Computed values

formula, symmetry, case, method, remark, result
Hf₂TiS₅Se, Cm, "two-dimensional crystal, 3L", r2SCAN+rVV10, -, cleaving energy 0.34 J/m²
Ba2Ti2PN3, Imma, -, HSE06 hybrid DFT, doubtful: it includes the strain energy of another functional's geometry, E_f -1.27 eV atom⁻¹
MgHg3Zn2S6, Cm, "Se substituting for S (next to 2 Hg and 2 Zn), 1 in 18", HSE06 hybrid DFT, -, calculated widest DOS gap near the Fermi level EF 1.776 eV; calculated occupied-unoccupied gap 1.776 eV
CoAuSn₆, R3̄, "point defect Ni(Co), 1 out of 4", HISS, -, density of electronic states g(E) within roughly 0.4 eV on either side of the Fermi level 0.307 states/eV per atom